Computed values

DFT-PBEsol gives trigonal ordered Mg0.5Zn0.5Se [P3m1, #156] a total (electronic + ionic) dielectric constant of 9.
DFT (LDA) predicts that trigonal CdPb2S3 [P-3m1, #164] (remark: doubtful) has a total (electronic + ionic) dielectric constant of 72.
DFT-PBEsol gives NaN3 [R-3m] (started as R-3m) a total (electronic + ionic) dielectric constant of 5. Experiment gives it a static permittivity of 6.4.
DFT-PBEsol predicts that cubic TaCu3Se4 [P-43m, #215] (in the Cu3VSe4 lattice) has a total (electronic + ionic) dielectric constant of 8.
DFT-PBEsol predicts that tetragonal YTlSe2 [I4/mcm, #140] (remark: doubtful) has a total (electronic + ionic) dielectric constant of 34.
DFT-PBEsol predicts that trigonal Mg2CaP2 [P-3m1, #164] has a total (electronic + ionic) dielectric constant of 15.
DFT-PBEsol gives half-Heusler FeTaSb a total (electronic + ionic) dielectric constant of 36.
DFT-PBEsol gives tetragonal ordered Sc0.5In0.5N [P4/mmm, #123] (remark: doubtful) a total (electronic + ionic) dielectric constant of 65.
DFT-PBEsol predicts that rhombohedral Al4C3 ((0001) biaxial strain, ε = -1%) has a total (electronic + ionic) dielectric constant of 17.